DFT results

| formula | case | theory | remark | result |
|---|---|---|---|---|
| amorphous InGaO_x (In/Ga = 1/5) | Ga atom (bonded to 4 O; 3.89 Å from the defect) at an O vacancy holding one H (charge -1; as H on metal; the missing O was bonded to 3 Ga; nearest metals Ga at 1.9 Å, Ga at 2.1 Å, Ga at 2.2 Å, Ga at 3.2 Å and Ga at 3.3 Å) | r2SCAN | such values missed their lab check; a learned potential made the glass; metals trap two of the electrons, and in HSE06 such forms are almost never as stable as charge +1 | ⁷¹Ga QCC (C_Q) -16.2 MHz; electric field gradient asymmetry parameter 0.37 |
| amorphous GaZnO_x (Ga/Zn = 5/1) | Ga atom (bonded to 4 O; 3.28 Å from the defect) at an O vacancy (charge 0; the missing O was bonded to 2 Ga and 1 Zn; nearest metals Ga at 1.6 Å, Ga at 1.7 Å, Zn at 2.6 Å, Ga at 3.0 Å and Ga at 3.3 Å) | HSE06 on r2SCAN geometries | such values missed their lab check; a learned potential made the glass | ⁷¹Ga QCC (C_Q) 19.1 MHz |